Calculated properties

Zr2N2O in I4/mmm (ε_biax = +3% in the (100) plane) was studied in evGW0@r²SCAN, where its calculated band gap Eg equals 3.13 eV.